Computed values

When substitutional W on the Si site at the 90° Shockley partial dislocation in silicon [#227] (Burgers vector 1/6⟨112⟩, line along ⟨110⟩, glide plane (111), core structure: glide set, with the double-period reconstruction, one defect per 15.4 Å of line) is calculated with r²SCAN (remark: this method missed its lab check), the segregation energy to the dislocation with E<sub>F</sub> at VBM + 0.07 eV, sign chosen so that positive means attraction is 0.84 eV and the segregation energy to the dislocation with E<sub>F</sub> at VBM + 0.59 eV, sign chosen so that positive means attraction is 1.05 eV.

When Si-site V at an a-type TED in silicon carbide [#186] (4H polytype, b = 1/3⟨11-20⟩, line direction [0001], slip plane (1-100), lowest-energy core found, defect spacing 10.1 Å along the line) is calculated with r²SCAN (remark: this method missed its lab check in Si; an electronic state is unsure; may not be converged with the cell's size; a better reconstructed core would probably bind less), the defect–dislocation interaction energy at E<sub>F</sub> = E<sub>g</sub>/2 above the VBM, attraction counted as positive, charge -1 at the core and 0 in bulk is 2.57 eV, the defect–dislocation interaction energy at defect charge q = +1, with attraction counted as positive is 2.29 eV, the defect–dislocation interaction energy at defect charge q = 0, with attraction counted as positive is 2.50 eV and the defect–dislocation interaction energy at defect charge q = -1, with attraction counted as positive is 3.02 eV.